Simulation summary

Crystal, Symmetry, System, Method, Remark, Result
ordered In0.5Ga0.5Sb, #156, -, PBE, without LO-TO splitting, highest zone-center phonon 194 cm⁻¹
AlLiSe2, #160, -, PBEsol, doubtful, mean electronic relative permittivity 5.476
C4Mo3Si2Ta3, #156, -, PBE, doubtful: it includes the strain energy of another functional's geometry, formation energy -0.4 eV per atom
NiS5Ta2, -, two-dimensional structure, HSE06, -, ionization energy 5.7 eV